[r²SCAN] Ti6InBi [Pm-3]: bulk modulus B0 = 108 GPa
[r2SCAN+rVV10] YTe3 [Cmcm]: bulk modulus B0 = 46 GPa
[r²SCAN] Y8PSe3S4 [R-3m]: bulk modulus B0 = 90 GPa
[r2SCAN+rVV10] Ca(OH)I [C2/m]: bulk modulus B0 = 31 GPa
[r²SCAN] IrIn2Ga [I4_1/amd]: bulk modulus B0 = 71 GPa
[r²SCAN] ZrFeCoSi2 [I-4m2]: bulk modulus B0 = 198 GPa
[r2SCAN+U] NaV2O4 [Pmmn]: bulk modulus B0 = 86 GPa
[r²SCAN] SrNi4P3 [P4/mmm]: bulk modulus B0 = 111 GPa
[r²SCAN] ScTi2Ni2 [P4/mbm]: bulk modulus B0 = 130 GPa
[r²SCAN] ZnGaAlF6 [P312]: bulk modulus B0 = 45 GPa
[r²SCAN] LiB [P6_3/mmc]: bulk modulus B0 = 72 GPa [experiment: bulk modulus = 48 GPa]
[r²SCAN] Ba2Zn4InGa3 [P-4m2]: bulk modulus B0 = 51 GPa
[r²SCAN] LaVSn [P4/nmm]: bulk modulus B0 = 60 GPa
[r²SCAN] Ca2Cu7Al3 [P2/m]: bulk modulus B0 = 96 GPa
[r2SCAN+rVV10] KZrTe2 [R3m]: bulk modulus B0 = 36 GPa
[r2SCAN+U] CaCoO3 [P-1]: bulk modulus B0 = 82 GPa